{"compound": "the reaction Ru(tmm)(CO)3* + O* → Ru(CO)3* + CH2C(CH2)CH2O* on Ru(10-15)", "system": "tmm: trimethylenemethane", "method": "r2SCAN+rVV10//rev-vdW-DF2", "remark": "the same calculation in rev-vdW-DF2 missed its lab check; the saddle is only one stage's, and another may be higher; a much lower path may exist; DFT didn't follow the whole path", "Ea relative to separately adsorbed reactants [eV]": 3.04}
{"compound": "reaction CH3CH2C(O)CHCHCHCH* + O* → CH3CH2C(O)CHCHCCH* + OH* on the Mo(110) surface", "method": "optB88-vdW//rev-vdW-DF2", "remark": "the same calculation in rev-vdW-DF2 missed its lab check", "Ea relative to separately adsorbed reactants [eV]": 1.70}
{"compound": "reaction CH3CH2OH* + F* → CH3CH2O* + HF* on the Rh(111) surface", "method": "rev-vdW-DF2", "remark": "this method missed its lab check; a lower minimum lies just before the saddle", "Ea relative to separately adsorbed reactants [eV]": 0.05}
{"compound": "reaction CH2CHCH2* + O* → CH2CCH2* + OH* on the Ir(111) surface", "method": "r2SCAN+rVV10//rev-vdW-DF2", "remark": "the same calculation in rev-vdW-DF2 missed its lab check", "Ea relative to separately adsorbed reactants [eV]": 1.48}